Computed values

| crystal | space group | system | theory | remark | result |
|---|---|---|---|---|---|
| bare cubic TaN(100) | - | recoil ejection of N from the surface, one run with a 10.02 eV kick on the outermost N, 5-fold N-Ta bonded to the surface, 25° from the outward normal at a random open azimuth, 0.77 nm² surface cell at 0 K | r2SCAN molecular dynamics | - | potential energy gained by the system at time 73.92 fs 7.54 eV |
| free-standing 1H-MoS$_{2}$ monolayer with one top-face S monovacancy and a single O atom on the sheet | - | - | HSE06-D3(BJ) on r2SCAN+rVV10 geometries | barely checked against measurements | adsorption energy at the most favorable site (isolated-atom reference, positive if exothermic) 6.82 eV; energy relative to ½ O$_{2}$, at its deepest site -4.14 eV; ΔE$_{trap}$ at the deepest site (relative to a pristine-sheet adatom, negative if trapped) -3.61 eV |
| the aqueous cleavage of the Ge-Si bond of GeH2-Si on an edge of a ten-atom cage cut from silicon and capped with H, as on a (100) face, with Si elsewhere (a cluster model of SiGe) by water | - | 3 further explicit waters, in pure water, direct path with no adduct | ωB97M-V/SMD//B3LYP-D4 | this method missed its lab check | ΔG(separated reactants → reactant complex) at 25 °C 17.6 kJ mol⁻¹; ΔG(INT) relative to isolated reactants (bond cleaved, new group on central atom, T = 25 °C) 161.8 kJ mol⁻¹; Gibbs energy ΔG of the post-reactive complex relative to the reactants at infinite separation (25 °C) 46.0 kJ mol⁻¹ |
| diamond-cubic germanium | No. 227 | Mn interstitial, at the measured lattice, charge +2, spin 5/2, about Td symmetry, nucleus: Ge with 4 Ge at 2.45 to 2.52 Å and 1 Mn at 2.58 Å, 2.58 Å from the atom with the most spin, mean of 4 alike | PBEsol on HSE06 geometries | - | ∫(ρ↑ − ρ↓) dV over the atom's Voronoi cell 0.059 electrons |
| tetragonal (P42/nmc) phase of HfO$_{2}$ doped with Y on 6.25% of cation sites, with 1.56% of the O sites vacant for charge compensation | - | polar-phase (001) in-plane lattice, ε$_{∥}$ = +2%, this phase in its lowest-energy epitaxial orientation, single quasirandom Hf$_{30}$Y$_{2}$O$_{63}$ supercell | HSE06 on r2SCAN+rVV10 geometries | not checked against measurements; the tetragonal cell is distorted, and is tetragonal only on average | shift of the highest occupied level from its position in the polar Pca2_1 film, using anion alignment -0.02 eV; lowest unoccupied level relative to that of the polar Pca21 film, aligned at the anions 1.05 eV |
| amorphous indium gallium zinc oxide with an atomic ratio of In:Ga:Zn = 4:1:1 | - | Ga atom (bonded to 5 O; 3.75 Å from the defect) at an O vacancy (charge +2; the missing O was bonded to 4 In; nearest metals In at 2.0 Å, In at 2.6 Å, In at 2.6 Å, In at 2.7 Å and In at 3.6 Å) | HSE06 on r2SCAN geometries | such values missed their lab check; a learned potential made the glass; includes a lasting rearrangement of the glass | ⁷¹Ga quadrupole coupling constant (C_Q) 9.3 MHz |
| amorphous In-Ga-O with In:Ga = 2:1 | - | O atom (bonded to 3 In; 3.12 Å from the defect) at an O vacancy (charge +2; the missing O was bonded to 2 In and 1 Ga; nearest metals Ga at 2.6 Å, In at 2.6 Å, In at 2.8 Å, In at 3.2 Å and In at 3.4 Å) | r²SCAN | such values missed their lab check; a learned potential made the glass; includes a lasting rearrangement of the glass | C_Q(¹⁷O) 5.86 MHz; electric field gradient asymmetry parameter 0.07 |
| clean amorphous HfO$_{2}$ after replacing O with 2 F at 10.0 nm⁻² | - | recoil ejection of HfF from the surface, HfF (bridging ligands included) kicked normal to and out of the surface, 5 Hf-O, 2 Hf-F and 1 F-Hf bonds to the surface, Hf lying 3.97 Å below the top atom, 1.19 nm² lateral cell, 0 K | PBEsol on r2SCAN geometries | not checked against measurements; a learned potential made the glass | energy to remove a neutral HfF fragment to infinity without any relaxation 20.43 eV |
| aqueous [Ca(C2H7O7P2)(H2O)5]⁺ | - | distorted pentagonal bipyramidal, singlet, ligand bound by 2 phosphoryl O, protonated at alcohol O and phosphoryl O ×3; ligand, in any protonation state: 1-hydroxyethane-1,1-diphosphonate | B3LYP-D4/C-PCM with no outer waters | - | max. harmonic vib. freq. 3853 cm^-1 |
| B1 magnesium monoxide | - | complex of substitutional Ti on the Mg site and substitutional Sc on the Mg site, lowest-energy configuration for each charge state | DD-r2SCAN | not checked against measurements | Ω$_{rel}$ at q = 0 9.1 Å^3 |
| bare β-Ga2O3(010) | - | ordered monolayer of the phosphonic acid C4H11O3P (R-PO(OH)2 → RPO3H* + H*, R = butyl, H* on a surface anion), 1.46 molecules per nm², 1 per cell | rev-vdW-DF2 | protons moved, so the layer isn't quite the equation's product | no. of gauche bonds in tails 0 per cell; average number of bonds formed with the substrate 2 per molecule; mean molecule–substrate oxygen–gallium bond distance 1.85 Å |
| beta-trisilicon tetranitride | No. 176 | complex of the H interstitial and substitutional Ge on the Si site, net magnetization 1 μB (q = 0), 0 μB (q = -1) | HSE | it has rearranged away from the named sites; one charge is never the lowest (negative U); such values missed their lab check | free-to-bound emission linewidth at 0 K (electron capture in charge state 0) 0.59 eV; emission FWHM at 0 K for hole capture in charge state -1 0.52 eV |